Simulation summary

| formula | symmetry | system | functional | two-signed Seebeck coefficient at 300 K [μV/K] |
|---|---|---|---|---|
| Bi₂Sb₂Te₃ | R3̄m | temperature: 300, doping: 20 | DFT (r2SCAN) | 0 |